Q: What does LDA give for C3 Ta2 Zr1 (C2/m)?
A: The DOS within ~0.4 eV of EF is 0.292 states/eV per atom.